Simulation summary

crystal, space group, functional, modulus of rigidity [GPa], elastic modulus (E) [GPa]
Cs2HgCdF6, Fm-3m, r2SCAN meta-GGA, 22, 59
Ta2Sr3Si2N8, Pca2_1, r2SCAN meta-GGA, 51, 129
Ba2OS, R-3m, r²SCAN+rVV10, 27, 71
WLuLaB6, Pbam, r2SCAN meta-GGA, 174, 406
BeCaSi, P6_3/mmc, r²SCAN+rVV10, 58, 136
Cu2La4O9, Pbcn, r²SCAN+U, 47, 125
CaMg5Pd, Cmcm, r2SCAN meta-GGA, 23, 58
Ba2LaGaTe3Se2, Ima2, r2SCAN meta-GGA, 20, 51
ZrMo2O8, P-3m1, r2SCAN meta-GGA, 13, 34
Bi2CaO6, P4_2/mnm, r2SCAN meta-GGA, 58, 150
As2Te2Se, P2_1, r²SCAN+rVV10, 13, 32
Al2Be2CSe3, P-4m2, r2SCAN meta-GGA, 64, 156
Ag6SnBi, Pmm2, r2SCAN meta-GGA, 22, 60
HgNaAsS4, I-4, r²SCAN+rVV10, 10, 27
Te5S, C2, r²SCAN+rVV10, 14, 35
Ta2LiAsTe2, P6_3/mmc, r2SCAN meta-GGA, 47, 117
InSbS3, R3m, r²SCAN+rVV10, 16, 43
InBa11Sb2As7, Iba2, r²SCAN+rVV10, 22, 53
Ti7O11, C2/m, r2SCAN meta-GGA, 97, 247
Tc2OsC, P-6m2, r2SCAN meta-GGA, 237, 589
CdAg2SiS4, I-42m, r2SCAN meta-GGA, 17, 47
WTiN2, P-6m2, r2SCAN meta-GGA, 241, 584
Al10Ga3ZnZrSc, P4mm, r2SCAN meta-GGA, 57, 143
ZrLiSe2, I4_1/amd, r2SCAN meta-GGA, 43, 108
Al4Ga4OsRu3, P4mm, r2SCAN meta-GGA, 131, 318
Sn2O, R-3m, r2SCAN meta-GGA, 16, 42
Ga2AuLiTe4, I-4, r²SCAN+rVV10, 17, 46
Sn4IrLi, I4/mcm, r²SCAN+rVV10, 58, 143
In3BiPb2S8, C2/m, r2SCAN meta-GGA, 28, 71
ZrHf7O16, P1, r²SCAN+rVV10, 120, 306
Fe4Ba3O12, Im-3m, r2SCAN meta-GGA, 96, 235
W2TaLiON4, P-6c2, r2SCAN meta-GGA, 142, 356